Simulation summary

Q: What does TPSS give for Bi1 Br1 Cl1 O8 Sb4 Y1 in #107?
A: The mean atomic volume is 16.3 Å3/atom.

Q: What does r2SCAN+SOC give for the (001) facet of W-Ir-Al compound WIr2Al8 in #71 (5.5 Å slab) (remark: doubtful: it includes the strain energy of another functional's geometry)?
A: The surface formation energy is 2.02 J/m2.